First-principles data

Compound	Space group	System	Theory	Remark	²⁵Mg isotropic hyperfine coupling constant [MHz]	Axial component b of the ²⁵Mg hyperfine tensor (A_∥ = A_iso + 2b) [MHz]
periclase (MgO)	-	substitutional carbon impurity at the oxygen site, charge +2, spin 1, about C2v symmetry, nucleus: Mg with 6 O at 2.02 to 2.38 Å, 3.18 Å from the atom with the most spin, mean of 2 alike	PBEsol on HSE06 geometries	this charge is never the stable one; the isotropic part lacks core polarization	-1.07	-0.21
alpha-quartz SiO2	P3_221	complex of a substitutional magnesium impurity at the silicon site and a substitutional arsenic impurity at the silicon site, charge 0, spin 1/2, about C1 symmetry, nucleus: Mg with 4 O at 1.81 to 1.92 Å, part of the defect, 1.9 Å from the atom with the most spin	DD-PBE0 on HSE06 geometries	HSE06, which gave the structure, may spread the hole too far; the isotropic part lacks core polarization	5.28	0.15